We ran MACE-MPA-0 (machine-learned potential) on Sn3Ge12Si (space group P3m1) (remark: without LO-TO splitting) and found that its highest-frequency Γ mode without LO–TO splitting is 324 cm-1.